First-principles data

With HSE06 ΔSCF on r²SCAN+rVV10 geometries, we obtain for a surface In atom (bonded to 4 O, and to Cl of the adsorbate; 1.6 Å below the adsorbate-free surface's top heavy atom) beside reacted HfCl4 (split into Cl3Hf (on In and O) and Cl (on In)) on bixbyite-phase In2O3(111) after hydroxylation, with 3.4 OH/nm² in bridging positions (at a coverage of 0.56/nm²) (remark: its lab check passed, but had no case like this; other products may be lower) an In 3d5/2 binding energy shift relative to the substrate peak of 0.54 eV.